YTiSi (P4/nmm) by DFT (PBE) -> net magnetic moment 0.0 μB per atom
PdNiGeSi (Pm) by MACE-MPA-0 (machine-learned potential) -> lowest optical phonon at the zone centre (negative if imaginary) 98.30 cm⁻¹
SnBr2 (Pnma), -1.2% biaxial strain in the (001) plane by vdW-DF-C09 -> mean electron effective mass 0.83 electron masses
triclinic YInAl6O12 (P1) by SevenNet-l3i5 (machine-learned potential) -> volume 11 Å³ per atom
KBa2Nb3O9 (P-3m1) by WC -> density of states within about 0.4 eV of the Fermi level 0.200 states/eV per atom
trigonal Al3P2As (P3m1) by DFT-LDA -> computed smallest direct gap 2.412 eV
monoclinic titanium orthosilicate (TiSiO4) (P2), -3.6% uniaxial strain along [010], other dimensions held by DFT (PBEsol) (remark: doubtful) -> mean electron effective mass 1.78 electron masses
orthorhombic GaAlPSb (Pmm2) by DFT (PBE) -> formation energy -0.3 eV per atom